| Compound | System | Functional | Remark | Quadrupole coupling C_Q of ²H [MHz] | Field-gradient asymmetry η |
|---|---|---|---|---|---|
| InGaZnO4 with an amorphous structure | H atom (of a hydroxyl; nearest O at 0.975 and 2.10 Å; its O has In at 2.15 Å (which has 6 O), Zn at 2.25 Å (5 O), In at 2.31 Å (6 O)) at interstitial H (charge -1; as a hydroxyl; nearest metals Ga at 2.7 Å, In at 2.8 Å, In at 2.8 Å, Zn at 2.9 Å and In at 2.9 Å) | HSE06 on r2SCAN geometries | such values missed their lab check, which had only other elements; a learned potential made the glass; it may ionize in a larger cell; metals trap two of the electrons, and in HSE06 such forms are almost never as stable as charge +1 | 0.266 | 0.02 |